Crystal, Symmetry, System, Method, Remark, Result, expt.
AlAs2In2N, "P3m1, trigonal", -, r2SCAN+SOC, -, E_form -0.31 eV/atom, -
Ag2S2Se2SiZn, "C2, monoclinic", -, DFT-PBEsol, -, conduction-band effective mass 0.14 m0, -
InAlGaAs2Sb, Cm, -, MACE-MPA-0 (machine-learned potential), -, B0 51 GPa, -
Cd3MgSTe3, "P3m1, trigonal", -, DFT-HSE06, -, conduction-band effective mass 0.14 m0, -
Ca2FeO3, "P-3m1, trigonal", -, optB88-vdW, -, largest single-site spin moment (m_max) 3.553 μB, -
Al2BaS2Se2, "Cccm, orthorhombic", -, PET-OMat-S+D3(BJ) (machine-learned potential), -, E_form -1.44 eV/atom, -
CuLa2LiSi2, "P-6m2, hexagonal", -, DFT-HSE06, -, E_form -0.64 eV/atom, -
MoPd2, "I4/mmm, tetragonal", -, DFT-PBEsol, -, atomic volume 14.8 Å^3/atom, -
AlRh2Zn, "P4/mmm, tetragonal", -, AM05, -, lowest q = 0 optical phonon frequency ν_opt (minus sign if imaginary) 144.2 cm-1, -
AlBaZn2, "R-3m, rhombohedral", -, DFT (LDA), -, atomic volume 23.0 Å^3/atom, -
YLu2ScO6, P1, -, DFT-r2SCAN, -, GH 72.83 GPa; E_VRH 190.2 GPa; isotropic Poisson ratio (VRH) 0.306; longitudinal wave velocity of the polycrystalline aggregate 6.069 km s⁻¹; vt (polycrystal) 3.208 km s⁻¹, -
AgLa2Si, "Fm-3m, cubic", -, DFT-HSE06, -, atomic volume 26.5 Å^3/atom, -
AgIn2, Fm-3m, on the lattice of CuIn2, DFT-HSE06, -, calculated energy gap 0.00 eV, "unstrained AgIn2 (C16, I4/mcm): band gap 0 eV (a metal, no gap)"
FH2Na3, "Immm, orthorhombic", -, DFT-PBEsol, -, lowest q = 0 optical phonon frequency ν_opt (minus sign if imaginary) 144.7 cm-1; average high-frequency dielectric constant 2.672; static refractive index n(0) averaged over directions 1.635, -
GaAl2B2N5, Imm2, -, DFT-PBEsol, without LO-TO splitting, highest phonon wavenumber at q = 0 (without LO–TO splitting) 985 cm-1, -
hexagonal diamond Si, P63/mmc, -, CAM-B3LYP, -, calculated direct band gap 4.511 eV, "Si (diamond, Fd-3m): smallest direct gap 3.4 eV (approximate)"